Calculations on the band of the N-C stretch of CH3 bonded to N (mixed with the N-C stretch of CH2 bonded to C and N; the higher in wavenumber of 2 such; one mode per cell) at the reacting site after the step O-H* + Hf(NEtMe)4 → O-Hf(NEtMe)3* + HNEtMe on Q³ α-cristobalite SiO2(101) surface (4.9 SiOH nm⁻²) (cell area 1.6 nm²) with rev-vdW-DF2 (remark: such values missed their lab check in r2SCAN+rVV10; the product may have lower forms) yield a harm. freq. of 1123 cm⁻¹.